Simulation summary

Q: What does SevenNet-l3i5 (machine-learned potential) give for MnTl12 in Im-3?
A: The elastic constant C11 is 17.49 GPa, the elastic constant C12 is 16.92 GPa and the elastic constant C44 is -0.19 GPa.